Within PET-MAD-S 1.6 (machine-learned potential), Al4PAsSb2 (I-4) is found to have a shear modulus (Hill average) of 34.72 GPa, a Young's modulus (Hill average) of 87.42 GPa, an elastic constant C11 of 92.04 GPa, an elastic constant C12 of 44.27 GPa, an elastic constant C13 of 45.23 GPa and an elastic constant C33 of 90.68 GPa.

Within PET-OMat-S (machine-learned potential), La₄NiPt₃Zn₂ (Cm) is found to have a shear modulus (Hill average) of 23.36 GPa, a Young's modulus (Hill average) of 63.93 GPa, a highest zone-centre vibration of the computed cell of 172.3 cm⁻¹, an energy of mixing from La2Ni2Zn and La2Pt2Zn in the Immm structure of -3.883 meV/atom, a Poisson's ratio (Hill average) of 0.368 and a longitudinal speed of sound in a polycrystal of 3.381 km/s.

Y₄N₂S₂Se (C2/m) was studied in PET-OMat-S (machine-learned potential), where its shear modulus (Hill average) equals 41.67 GPa, its Young's modulus (Hill average) equals 105.5 GPa, its Poisson's ratio (Hill average) equals 0.266, its longitudinal speed of sound in a polycrystal equals 5.431 km/s, its transverse speed of sound in a polycrystal equals 3.069 km/s and its elastic Debye temperature equals 362.9 K.

Within DFT (r2SCAN), PtSe (P4₂/mmc) is found to have a shear modulus (Hill average) of 25.17 GPa, a Young's modulus (Hill average) of 70.54 GPa, an elastic constant C11 of 172.6 GPa, an elastic constant C12 of 49.39 GPa and an elastic constant C13 of 107.7 GPa.